DFT results

1. Hf6Co5 [Immm]: DFT (r2SCAN) sizes of spin moments (with spin-orbit coupling, Hf) 0.19 μB, net spin moment (with spin-orbit coupling) 3.32 μB per formula unit
2. WSiO5 [C2/c]: DFT (r2SCAN) elastic constant (C44) 32.8 GPa, elastic constant (C55) 143 GPa, elastic constant (C66) 72.8 GPa, elastic constant (C15) 57.1 GPa, elastic constant (C25) 3.4 GPa, elastic constant (C35) -67.5 GPa